DFT results

PBEsol on HSE06 geometries predicts that a vacancy of C in C (space group Fd-3m) (charge -2, spin 1, about C3v symmetry, nucleus: C with 4 C at 1.54 to 1.55 Å, 2.45 Å from the atom with the most spin, mean of 6 alike) (remark: not a gapped ground state in this method) has an isotropic ¹³C hyperfine coupling constant of 12.5 MHz, a b(¹³C) (where A∥ = a + 2b) of 1.60 MHz and an atomic spin population (Voronoi partitioning) of 0.025 electrons. HSE06 hybrid DFT gives a native carbon interstitial paired with phosphorus replacing silicon in 4H-SiC (4H polytype, charge 0, spin 1/2, on the hexagonal site of Si, about Cs symmetry, nucleus: C with 4 Si at 1.85 to 1.91 Å, 2.67 Å from the atom with the most spin, mean of 2 alike) an isotropic ¹³C hyperfine coupling constant of 20.6 MHz, a b(¹³C) (where A∥ = a + 2b) of 2.34 MHz, an atomic spin population (Voronoi partitioning) of 0.021 electrons, a site-projected net spin of s character (PAW sphere) of 0.004 electrons and a p contribution to the site's PAW-sphere spin magnetisation of 0.011 electrons. PBEsol on HSE06 geometries predicts that phosphorus replacing silicon paired with carbon replacing oxygen in alpha-quartz SiO<sub>2</sub> (charge +1, spin 1, about C1 symmetry, nucleus: C with 1 P at 1.71 Å and 1 Si at 1.82 Å, part of the defect and with the most spin) has an isotropic ¹³C hyperfine coupling constant of 100 MHz, a b(¹³C) (where A∥ = a + 2b) of -35.5 MHz and an atomic spin population (Voronoi partitioning) of 1.595 electrons. r²SCAN on HSE06 geometries predicts that carbon replacing aluminum in AlN (charge 0, spin 1/2, about Cs symmetry, nucleus: C with 3 N at 1.48 to 1.49 Å, part of the defect and with the most spin) (remark: in a test radical the isotropic part was over 25% off the all-electron value) has an isotropic ¹³C hyperfine coupling constant of 180 MHz and a b(¹³C) (where A∥ = a + 2b) of 80.1 MHz. PBEsol on HSE06 geometries predicts that carbon replacing oxygen in monoclinic Ga<sub>2</sub>O<sub>3</sub> (charge +3, spin 1/2, on the O site with 3 Ga at a mean 1.91 Å, about C1 symmetry, nucleus: C with 2 O at 1.37 to 1.40 Å and 1 Ga at 2.01 Å, part of the defect and with the most spin) (remark: this charge is never the stable one) has an isotropic ¹³C hyperfine coupling constant of 84.6 MHz, a b(¹³C) (where A∥ = a + 2b) of 60.6 MHz and an atomic spin population (Voronoi partitioning) of 0.572 electrons. PBEsol on HSE06 geometries predicts that nitrogen replacing oxygen paired with carbon replacing aluminum in α-Al<sub>2</sub>O<sub>3</sub> (charge +1, spin 1/2, about C1 symmetry, nucleus: C with 2 O at 1.31 Å and 1 N at 1.33 Å, part of the defect, 1.33 Å from the atom with the most spin) (remark: this charge is never the stable one) has an isotropic ¹³C hyperfine coupling constant of -18.5 MHz, a b(¹³C) (where A∥ = a + 2b) of 1.57 MHz and an atomic spin population (Voronoi partitioning) of 0.012 electrons. r²SCAN on HSE06 geometries predicts that substitutional nitrogen paired with substitutional carbon in Si (charge 0, spin 1/2, about C3v symmetry, nucleus: C with 3 Si at 1.90 Å, part of the defect and with the most spin) (remark: sensitive to the k-mesh; rough, as it's sensitive to the k-mesh; in a test radical the isotropic part was over 25% off the all-electron value) has an isotropic ¹³C hyperfine coupling constant of 91.8 MHz and a b(¹³C) (where A∥ = a + 2b) of 41.7 MHz. DD-PBE0 on HSE06 geometries predicts that carbon replacing oxygen paired with carbon replacing oxygen in monoclinic HfO<sub>2</sub> (charge -1, spin 1/2, on the O site with 4 Hf at a mean 2.20 Å and the O site with 3 Hf at a mean 2.08 Å, about C1 symmetry, nucleus: C with 1 C at 1.47 Å and 4 Hf at 2.12 to 2.35 Å, part of the defect, 1.47 Å from the atom with the most spin) has an isotropic ¹³C hyperfine coupling constant of -2.19 MHz, a b(¹³C) (where A∥ = a + 2b) of 17.3 MHz and an atomic spin population (Voronoi partitioning) of 0.207 electrons.